Computed values

At the LAK on r2SCAN geometries level, an O atom (bonded to 1 In, 2 Ga and 1 Zn; 3.18 Å from the defect) at interstitial H (charge +1; as a hydroxyl; nearest metals In at 2.3 Å, Ga at 2.4 Å, In at 2.5 Å, Ga at 2.6 Å and Ga at 2.9 Å) in InGaZnO₄ (amorphous) (remark: such values missed their lab check; a learned potential made the glass) shows an electric quadrupole coupling constant C_Q of the O-17 nucleus of 3.52 MHz.